With DD-PBE0, we obtain for trigonal ZnSiN2 (space group P3m1, trigonal) ([11-20] axis strained uniaxially by +0.75%) a calculated energy band gap of 2.07 eV.
With HSE06+D3(BJ), we obtain for HfSn2Se6 (space group R-3) (+3.6% uniaxial strain along [11-20], other dimensions held) a calculated energy band gap of 0.50 eV.
With TASK, we obtain for trigonal ordered Zn0.25Cd0.75S0.25Te0.75 (space group P3m1, trigonal) a calculated energy band gap of 1.28 eV.
Calculations on ThSi2-type YSi2 (space group I4_1/amd, tetragonal) with PBEsol+SOC yield a calculated energy band gap of 0.00 eV. Measurements on YSi2 (phase not stated) find a band gap of 0 eV (metallic, no gap).